DFT results

tetragonal Na5PS [P4/mmm]
functional: hybrid DFT (HSE06)
volume: 21.9 Å³/atom